{"formula": "amorphous In-Ga mixed oxide with a molar In-to-Ga ratio of 1:5", "case": "O atom (of a hydroxyl; neighbours Ga at 1.84 Å (which has 4 O), In at 2.15 Å (6 O); H at 0.987 Å; 0.99 Å from the defect) at interstitial H (charge +1; as a hydroxyl; nearest metals Ga at 2.2 Å, Ga at 2.5 Å, In at 2.6 Å, Ga at 2.8 Å and Ga at 3.0 Å), spectrum broadened by 1 eV, photon energies calibrated using the experimental ZnO peak", "xc": "LAK with a full core hole on r²SCAN geometries", "remark": "not checked against measurements; a learned potential made the glass", "peak cross-section of the O K-edge absorption (1st of 2 peaks) [Mb]": 1.03, "peak cross-section of the O K-edge absorption (2nd of 2 peaks) [Mb]": 1.40}
{"formula": "(001)-oriented polar orthorhombic ZrO2 (space group Pca2_1) between short-circuited titanium-terminated TiN(111) electrodes", "case": "8 cation planes thick, rock-salt TiN strained to fit the film, abrupt single-domain model, polarization counted from cubic fluorite, with 1/2 F added for each outermost cation at its top interface, polarized away from the top interface, planes counted from the interface that the polarization points away from", "xc": "r²SCAN+rVV10", "remark": "not checked against measurements", "density of states at the Fermi level in cation plane 1 [per eV per cation]": 0.18, "density of states at the Fermi level in cation plane 2 [per eV per cation]": 0.015, "density of states at the Fermi level in cation plane 3 [per eV per cation]": 0.0023, "density of states at the Fermi level in cation plane 4 [per eV per cation]": 0.0019, "density of states at the Fermi level in cation plane 5 [per eV per cation]": 0.0071, "density of states at the Fermi level in cation plane 6 [per eV per cation]": 0.071}
{"formula": "initially bare RuAl(110), after adsorbing 12.0 O per nm²", "case": "1.00 nm² cell", "xc": "r²SCAN+rVV10", "remark": "a rebuilt layer, which a real surface needn't reach; r2SCAN+rVV10's magnetism here may be an artefact", "mean Bader charge before the modification (lifted surface Al bonded to 4 O of the added atoms) [e]": 2.16, "mean Bader charge after the modification (lifted surface Al bonded to 4 O of the added atoms) [e]": 2.57}
{"formula": "lithium fluoride", "sg": "Fm-3m", "case": "sheared along [1-10] on (110), cell otherwise free to relax", "xc": "DFT (PBEsol)", "remark": "not checked against measurements; in r2SCAN an instability sets in before the peak", "engineering shear strain at the peak stress [%]": 24.5}
{"formula": "amorphous Ga2O3 (a-Ga2O3)", "case": "Ga atom (bonded to 5 O; 3.98 Å from the defect) at interstitial H (charge -1; as H on metal; nearest metals Ga at 1.6 Å, Ga at 1.8 Å, Ga at 3.3 Å, Ga at 3.3 Å and Ga at 3.4 Å)", "xc": "r2SCAN meta-GGA", "remark": "not checked against measurements; a learned potential made the glass; usually not the lowest form at this charge; without the cell's charged background, about 0.2 eV higher per unit of positive charge; with the core hole its sign may differ", "initial-state Ga 1s binding-energy shift (relative to its element's mean in the defect-free film) [eV]": 0.09, "initial-state Ga 1s binding-energy shift (relative to the same atom without the defect) [eV]": 0.00}
{"formula": "4H-silicon carbide", "case": "fluorine incorporated on the carbon sublattice next to vanadium incorporated on the silicon sublattice, 4H polytype, charge 0, spin 1, on the hexagonal site of Si and the quasi-cubic site of C, about Cs symmetry, nucleus: Si with 4 C at 1.85 to 1.91 Å, 3.09 Å from the atom with the most spin, mean of 2 alike", "xc": "HSE06 hybrid DFT", "net spin on the atom (in its Voronoi cell) [electrons]": 0.013, "net s spin on the atom (in its PAW sphere) [electrons]": 0.004, "net p spin on the atom (in its PAW sphere) [electrons]": 0.005}
{"formula": "clean Ge(001)-2×1, strained by −3.0% in its plane", "case": "reaction Si2H6(g) → SiH3* + SiH3* (dissociative adsorption; the two halves go to the two atoms of one dimer) at whichever two nearby dimer atoms give the lowest path (bare Ge and bare Ge), 2.41 nm² cell", "xc": "r²SCAN+rVV10", "zero-point correction to the activation barrier (from the adsorbed state) [eV]": -0.05, "zero-point correction to the transition-state energy (relative to the separated reactants) [eV]": -0.04, "zero-point correction to the adsorption energy before reaction [eV]": 0.01, "zero-point correction to the reaction energy (from the separated reactants to the product) [eV]": 0.04}
{"formula": "bare zinc-blende ZnS(110)", "case": "C atom (bonded to 3 H and C) of intact adsorbed EtOH, surface coverage 0.82 nm⁻²", "xc": "r²SCAN ΔSCF on r²SCAN+rVV10 geometries", "remark": "its lab check passed, but had no case like this", "core-level C 1s binding energy (from the vacuum level of the adsorbate-free surface, calibrated to one measured line) [eV]": 290.65}
{"formula": "Ru", "sg": "P63/mmc", "case": "Si-O pair (Si on Ru's site and interstitial O), 96-site supercell, 1.67 Å apart, sharing no host neighbours, O beside 3 Ru", "xc": "PBEsol on rescaled r²SCAN geometries", "remark": "not checked against measurements", "binding energy (positive if they attract) [eV]": 1.329}
{"formula": "wurtzite aluminum nitride", "sg": "P6_3mc", "case": "lithium–sulfur defect pair (Li_Al–S_N), charge +1, spin 1, about Cs symmetry, nucleus: S with 3 Al at 2.22 to 2.25 Å and 1 Li at 2.27 Å, part of the defect, 3.03 Å from the atom with the most spin", "xc": "PBEsol on HSE06 geometries", "remark": "the sign means little, as η is near 1", "quadrupole coupling eQVzz/h of ³³S [MHz]": -5.30}
{"formula": "aluminium fluoride", "case": "Al PKA, 176-atom α-AlF3 supercell at 0 K, 6-fold F-coordinated recoil atom, direction ≈ [11-20] + 3°, 38° to the nearest bond, b = 0.2 Å for the Al atom 4.8 Å ahead", "xc": "r²SCAN molecular dynamics", "remark": "not checked against measurements", "energy stored in the relaxed damage (after a recoil of 61.6 eV) [eV]": 11.06}
{"formula": "amorphous In-Ga-Zn-O (In:Ga:Zn = 5:1:6)", "case": "H atom (neighbours Zn at 1.64 Å (which has 3 O), In at 2.24 Å (5 O); nearest O at 2.61 and 2.70 Å) at an O vacancy with one H 2.7 Å away (charge -1; as H on metal; the missing O was bonded to 1 In, 1 Ga and 1 Zn; the metals nearest to the vacant site are Ga at 1.6 Å, Zn at 1.7 Å, In at 2.3 Å, Zn at 3.2 Å and Zn at 3.7 Å)", "xc": "r2SCAN meta-GGA", "remark": "such values missed their lab check, which had only other elements; a learned potential made the glass; it may ionize in a larger cell; metals trap two of the electrons, and in HSE06 such forms are almost never as stable as charge +1", "quadrupole coupling C_Q of ²H [MHz]": 0.043, "field-gradient asymmetry η": 0.41}
{"formula": "α-aluminum oxide", "sg": "R-3c", "case": "lithium incorporated on the aluminum sublattice (Li_Al), net spin moment: 1 μB for charge +1, 0 μB for charge 0", "xc": "HISS", "remark": "such values missed their lab check", "emission width at 0 K (electron capture at charge +1) [eV]": 0.84}
{"formula": "the reaction Rh(Me-amd)(CO)* → Rh(Me-amd)* + CO* on Si-terminated MnP-type RhSi(011) (axes b < a < c) precovered with 15.2 Si per nm²", "case": "1.58 nm² cell, Me-amd: N,N'-dimethylacetamidinate", "xc": "r²SCAN+rVV10//rev-vdW-DF2", "remark": "this method puts whole depositions too far uphill; the surface itself rearranges; an adsorbed state may be short-lived", "reaction energy (each species adsorbed separately) [eV]": 0.65}
{"formula": "a single Sn adatom at a B step (with a triangular microfacet) of Ag(111)", "xc": "transition-state theory on RPBE with r²SCAN+rVV10's prefactor", "remark": "the same calculation in r2SCAN+rVV10 missed its lab check on barriers; the adatom is metastable, as it's lower once it enters or rearranges the surface", "rate per path of descending the step by a hop (25 °C) [s⁻¹]": 9700, "rate per path of descending the step by a hop (100 °C) [s⁻¹]": 410000, "rate per path of descending the step by a hop (250 °C) [s⁻¹]": 2.9e+07, "rate per path of descending the step by a hop (400 °C) [s⁻¹]": 3.1e+08}
{"formula": "α-cristobalite SiO2(101) surface with 4.9 single silanol groups per nm²", "case": "O atom (in C2H7O3Si; bonded to H and O; accepting an H bond from O, donating an H bond to O) of the adsorbed product of the step O-SiHMe2* + O3 → O-SiMe2(OOOH)* (earlier: SiH2Me2 binds at O-H and loses H as H2), surface coverage 0.61 nm⁻²", "xc": "HSE06 ΔSCF on r²SCAN+rVV10 geometries", "remark": "not checked against measurements; the product may have lower forms; less sure, as electrons probably drifted into a level that the hole pulls down", "core-level O 1s binding-energy shift (relative to O bonded to O in gaseous O3) [eV]": -2.29}
{"formula": "bixbyite indium(III) oxide", "case": "molybdenum–vacancy defect pair (Mo_In–V_In), charge +1, spin 1/2, on the In site with 6 O at a mean 2.18 Å and the In site with 6 O at a mean 2.19 Å, about C1 symmetry, nucleus: In with 6 O at 2.11 to 2.22 Å, 2.16 Å from the atom with the most spin", "xc": "r²SCAN on HSE06 geometries", "remark": "this charge is never the stable one", "quadrupole coupling eQVzz/h of ¹¹⁵In [MHz]": -100, "net spin on the atom (in its Voronoi cell) [electrons]": -0.006}
{"formula": "amorphous In-Ga-Zn-O (In:Ga:Zn = 2:1:3)", "case": "O atom (neighbours Ga at 1.87 Å (which has 5 O), Zn at 1.97 Å (4 O), In at 2.18 Å (6 O), In at 2.49 Å (6 O)), quenched structure 6, no defects, broadening of 1 eV, energy axis shifted so the ZnO peak matches experiment", "xc": "r²SCAN with a full core hole", "remark": "not checked against measurements; a learned potential made the glass", "peak cross-section of the O K-edge absorption (1st of 5 peaks) [Mb]": 0.79, "peak cross-section of the O K-edge absorption (2nd of 5 peaks) [Mb]": 0.74, "peak cross-section of the O K-edge absorption (3rd of 5 peaks) [Mb]": 0.62, "peak cross-section of the O K-edge absorption (4th of 5 peaks) [Mb]": 0.58, "peak cross-section of the O K-edge absorption (5th of 5 peaks) [Mb]": 0.46}
{"formula": "atomistic model 2 of the all-amorphous SiO2-on-InGaZnO4 stack", "case": "In atom (bonded to 5 O at 2.05 to 2.23 Å and 1 F at 2.20 Å; bonded to the added F; 2.6 Å into the amorphous InGaZnO4 from the interface) at an O vacancy with added F (charge +1; 3.5 Å into the amorphous InGaZnO4 from the interface) in a stack", "xc": "PBEsol ΔSCF on HSE06 geometries", "remark": "atoms' shifts narrowly missed their lab check; one small model of the interface", "core-level In 3d binding-energy shift (relative to the same atom without the defect) [eV]": 0.62, "initial-state part of the In 3d shift (relative to the same atom without the defect) [eV]": 0.61, "final-state (screening) part of the In 3d shift (relative to the same atom without the defect) [eV]": 0.01}
{"formula": "adsorbate-free monoclinic HfO2(001) surface", "case": "ordered monolayer of the phosphonic acid C6H6F9O3P (R-PO(OH)2 → RPO3H* + H*, R = 1H,1H,2H,2H-perfluorohexyl, H* on a surface anion), surface density 3.79 molecules per nm², 1 in each cell", "xc": "rev-vdW-DF2", "remark": "this kind of calculation missed its lab check", "monolayer thickness (from the uncoated surface's top atom to the molecules', not counting H) [Å]": 9.6}
{"formula": "gaseous As(iPr)Cl2", "case": "name: dichloro(isopropyl)arsine", "xc": "binary-encounter-Bethe (BEB) theory on Hartree-Fock orbitals with an ωB97M-V threshold", "remark": "this method missed its lab check", "peak total electron-impact ionization cross section [Å²]": 17.4}
{"formula": "non-crystalline WO3", "case": "reaction W-O + H2O → W-OH + H-O of one molecule with one W-O bond, IS, molecule beside a single 1.76 Å bond chosen for low ETS, 5 O around the attacked W and 2 W around the leaving O, whose other bond lies at 126° to this one", "xc": "r²SCAN+rVV10", "remark": "a learned potential made the glass; other bonds change too; its cells are open ones, with large voids", "Bader charge of the attacked W [e]": 3.03, "Bader charge of the leaving O [e]": -1.25, "Bader charge of the molecule's O [e]": -1.24, "Bader charge of the transferred H [e]": 0.65}
{"formula": "(100)-oriented HfF4 surface", "case": "ligand transfer F* + Zn(C2H5)2 → C2H5* + ZnF(C2H5), which hands C2H5 to a top Hf atom (originally bonded to 6 F), 1.52 nm^2 surface supercell", "xc": "r²SCAN+rVV10", "C-Hf distance at the transition state (a bond that the reaction forms) [Å]": 2.30, "Zn-F distance at the transition state (a bond that the reaction forms) [Å]": 2.01, "Zn-C distance at the transition state (a bond that the reaction breaks) [Å]": 2.38, "F-Hf distance at the transition state (a bond that the reaction breaks) [Å]": 2.00, "lower bound on the transition state's imaginary frequency [cm-1]": 25}
{"formula": "zirconium trialuminide", "sg": "I4/mmm", "case": "freestanding 0.42 nm (110) film, D0₂₃-type film of 3 atomic planes, Al termination on both sides, T = 300 K, I ∥ [1-1-1]", "xc": "RPBE on rescaled r²SCAN geometries", "remark": "not checked against measurements; partly reconstructed from the ideal cut", "ballistic conductance per width [G₀/nm]": 1.52, "ballistic conductance per cross-sectional area [×10¹⁵ S/m²]": 0.275, "ratio to the bulk's ballistic conductance per area": 0.902, "ratio to the bulk's conductivity (at the same constant relaxation time)": 0.518}
{"formula": "attack by H2O2, with retention of its O–O bond, that ruptures the Sc–O bond of a ScCl2(H2O)-OSc(OH)2(H2O) cluster representing Sc2O3 in aqueous medium", "case": "3 additional explicit water molecules, 1 M etchant, pathway in which the metal first binds the incoming group", "xc": "PBE0-D3(BJ)/SMD//B3LYP-D4", "remark": "this method missed its lab check; includes the metal's uptake of water; the metal may hold too few waters; forms with a further bridge, which can be much lower, were left out", "Gibbs energy of the reactant complex relative to the separated reactants (25 °C) [kJ/mol]": -64.9, "Gibbs energy of the first intermediate relative to the separated reactants (with the bond whole and a new group other than water on the metal, 25 °C) [kJ/mol]": -79.1, "Gibbs energy of the second intermediate relative to the separated reactants (with the bond whole and a new group other than water on the metal, 25 °C) [kJ/mol]": -87.8, "Gibbs energy of the third transition state relative to the separated reactants (Sc-O forms, Sc-O breaks and H transfer, 25 °C) [kJ/mol]": -44.1, "Gibbs energy of the product complex relative to the separated reactants (25 °C) [kJ/mol]": -72.9}
{"formula": "V_O near the a-Al2O3/1L-MoS2 interface", "case": "site in the amorphous Al2O3 film, 4.8 Å off interface 2, CN = 3 (Al)", "xc": "HSE06+D3(BJ)", "remark": "one site in one model; this method missed its lab check", "isotropic Al-27 hyperfine coupling of the atom with the most spin (charge state +1) [MHz]": 321.7}
{"formula": "clean Mo(110)", "case": "C atom (bonded to H, 2 C and Co, and to Mo of the surface; one of 2 alike) of intact adsorbed CoCp2, surface coverage 0.89 nm⁻²", "xc": "RPBE ΔSCF on r²SCAN+rVV10 geometries", "remark": "its lab check passed, but had no case like this; partly dissociated, with a bond stretched by over 18%", "core-level C 1s binding energy (from the Fermi level, calibrated to one measured line) [eV]": 284.29}
{"formula": "clean Ta(110)", "case": "band of the C-C stretch of CH bonded to two C and Ru (mixed with the bend of CH bonded to two C and Ru; the higher in wavenumber of 2 such; 2 modes per cell) at the reacting site after the step RuCp2 → Ru(C5H5)* + C5H5*, supercell cross-section 1.2 nm²", "xc": "r²SCAN+rVV10", "remark": "the product may have lower forms", "mean length of the stretching bonds [Å]": 1.423, "Cartesian force constant between the bond's two atoms (along the bond) [eV/Å²]": 27.8, "share of the named motion in the band [%]": 79}
{"formula": "silicon–carbon bond cleavage by H3PO4 under aqueous conditions for SiC or SiCO modeled as the cluster Si(OH)F2-CH2SiH3", "case": "extra explicit waters: 3, etchant: 1 M, mechanism: associative", "xc": "B3LYP-D4/C-PCM", "remark": "this method missed its lab check", "Gibbs energy rise at 25 °C (between the two points that set ωB97M-V's barrier) [kJ/mol]": 168.1}
{"formula": "solid Co(C7H9N)2(hfac)2 (C7H9N has SMILES CCc1ccncc1)", "case": "molecular solid, space group P21/c, 2 f.u. per primitive cell, ordered approximation to the disordered crystal", "xc": "r²SCAN+rVV10//rev-vdW-DF2", "remark": "the same calculation in rev-vdW-DF2 missed its lab check on differences between like compounds", "static sublimation energy (no vibrations) [kJ/mol]": 189.1, "sublimation enthalpy at 298 K (estimated as the static energy minus 2RT) [kJ/mol]": 184.2}
{"formula": "(2×2)-O_fcc/Ir(111) at θ_O = 0.25", "case": "C atom (bonded to H, 2 C and Ir, and to Ir of the surface) of intact adsorbed (1,5-cyclooctadiene)(ethylcyclopentadienyl)iridium, surface coverage 0.98 nm⁻²", "xc": "PBEsol ΔSCF on r²SCAN+rVV10 geometries", "remark": "its lab check passed, but had no case like this", "core-level C 1s binding energy (from the Fermi level, calibrated to one measured line) [eV]": 284.95}
{"formula": "the reaction TiCl4* → TiCl3* + Cl* on Si/Ti-terminated Ti5Si3(0001)", "xc": "rev-vdW-DF2", "remark": "this method puts whole depositions too far uphill; the program warned about an electronic state", "reaction energy (each species adsorbed separately) [eV]": -2.29}